Formula & Case & Theory & Remark & Result \\
\hline
Si(100)-(2×1)-H phase with all dimers doubly occupied as H–Si–Si–H & band of the bend of SiH bonded to three Si (2 modes per cell) at the reacting site before the step Si-H* + HfCl4 → Si-Cl* + HfHCl3, 1.2 nm² cell & rev-vdW-DF2 & - & harmonic wavenumber (intensity-weighted mean) 592 cm-1 \\
OH-terminated α-cristobalite SiO$_2$(101) with 4.9 single Si-OH groups per nm² & band of the rock of CH2 bonded to C and N (mixed with the rock of CH3 bonded to C; rock of CH3 bonded to N; the higher in wavenumber of 2 such; one mode per cell) at the reacting site after the step O-H* + Hf(NEtMe)4 → O-Hf(NEtMe)3* + HNEtMe, 1.6 nm² cell & rev-vdW-DF2 & such values missed their lab check in r2SCAN+rVV10; the product may have lower forms & harmonic wavenumber 1127 cm-1 \\